{"compound": "a-Si0.66Al0.34O1.01N0.55", "method": "r2SCAN+rVV10", "remark": "a learned potential made the glass", "high-frequency dielectric constant ε_∞": 2.99, "ε_s": 7.02}
{"compound": "a-ZnO–GeO2–SnO2 (56 mol% ZnO, 30 mol% GeO2, 14 mol% SnO2)", "method": "r2SCAN+rVV10", "remark": "a learned potential made the glass", "high-frequency dielectric constant ε_∞": 3.74, "ε_s": 12.4}
{"compound": "a-ZnO-In2O3 (molar ratio 76.5:23.5)", "method": "r2SCAN+rVV10", "remark": "a learned potential made the glass", "material density [g cm⁻³]": 6.134, "elastic modulus (E) [GPa]": 97.200, "average cation coordination number": 4.624, "average bond length d_avg [Å]": 2.059, "formation energy E_f [eV/atom]": -1.627}
{"compound": "a-Sb52Te14Se21S13 (at.%)", "method": "r2SCAN+rVV10", "remark": "a learned potential made the glass; this method failed its lab check; its conductivities tend to be low", "thermal conductivity at 100 K from Allen-Feldman theory [W/(m·K)]": 0.148, "thermal conductivity at 150 K from Allen-Feldman theory [W/(m·K)]": 0.155, "thermal conductivity at 200 K from Allen-Feldman theory [W/(m·K)]": 0.158, "thermal conductivity at 250 K from Allen-Feldman theory [W/(m·K)]": 0.160, "thermal conductivity at 400 K from Allen-Feldman theory [W/(m·K)]": 0.161, "thermal conductivity at 500 K from Allen-Feldman theory [W/(m·K)]": 0.162}
{"compound": "a-O71.43Ta28.57", "method": "r2SCAN+rVV10", "remark": "a learned potential made the glass; this method failed its lab check; its conductivities tend to be low", "thermal conductivity at 100 K from Allen-Feldman theory [W/(m·K)]": 0.360, "thermal conductivity at 150 K from Allen-Feldman theory [W/(m·K)]": 0.482, "thermal conductivity at 200 K from Allen-Feldman theory [W/(m·K)]": 0.571, "thermal conductivity at 250 K from Allen-Feldman theory [W/(m·K)]": 0.636, "thermal conductivity at 400 K from Allen-Feldman theory [W/(m·K)]": 0.750, "thermal conductivity at 500 K from Allen-Feldman theory [W/(m·K)]": 0.789}
{"compound": "amorphous ZnSnO3", "method": "r2SCAN+rVV10", "remark": "a learned potential made the glass", "harmonic specific heat at 100 K [J/(g K)]": 0.184, "harmonic specific heat at 150 K [J/(g K)]": 0.269, "harmonic specific heat at 200 K [J/(g K)]": 0.334, "harmonic specific heat at 250 K [J/(g K)]": 0.382, "harmonic specific heat at 300 K [J/(g K)]": 0.417, "harmonic specific heat at 400 K [J/(g K)]": 0.461}
{"compound": "a-SiO2–B2O3 (79.5 mol% SiO2, 20.5 mol% B2O3)", "method": "r2SCAN+rVV10", "remark": "a learned potential made the glass", "high-frequency dielectric constant ε_∞": 2.11, "ε_s": 3.57}
{"compound": "Fe74Zr13Co6Si7 metallic glass (at.%)", "method": "r2SCAN", "remark": "a learned potential made the glass; some cells are partly ordered; this method failed its lab check", "lattice thermal conductivity at 300 K [W/(m·K)]": 0.80}
{"compound": "a-GeO2–SiO2–B2O3–P2O5 (39.2 mol% GeO2, 34.2 mol% SiO2, 14.6 mol% B2O3, 12 mol% P2O5)", "method": "r2SCAN+rVV10", "remark": "a learned potential made the glass; the cells have voids", "harmonic specific heat at 100 K [J/(g K)]": 0.252, "harmonic specific heat at 150 K [J/(g K)]": 0.376, "harmonic specific heat at 200 K [J/(g K)]": 0.481, "harmonic specific heat at 250 K [J/(g K)]": 0.568, "harmonic specific heat at 300 K [J/(g K)]": 0.641, "harmonic specific heat at 400 K [J/(g K)]": 0.754}
{"compound": "a-Ga17Ge26As26Se31 (at.%)", "method": "r2SCAN with HSE06's shift", "remark": "a learned potential made the glass", "index of refraction (n) for 1550 nm light": 3.737}
{"compound": "amorphous Co60Fe22Ta18", "method": "r2SCAN", "remark": "a learned potential made the glass", "material density [g cm⁻³]": 10.790, "average coordination number Z": 12.505, "average bond length d_avg [Å]": 2.604, "formation energy E_f [eV/atom]": 0.054}
{"compound": "a-HfO2–MgO (84 mol% HfO2, 16 mol% MgO)", "method": "r2SCAN+rVV10", "remark": "a learned potential made the glass", "high-frequency dielectric constant ε_∞": 4.23, "ε_s": 20.1}